DFT results

With r²SCAN, we obtain for GaAgZr (space group P6_3/mmc) a density of 8.135 g/cm^3, a mean distance to the closest neighbouring atom of 2.745 Å, a length of lattice vector a of 4.505 Å, a cell parameter along the c axis of 6.244 Å and an Ag-site bond length averaged over the 3 nearest neighbours of 2.601 Å.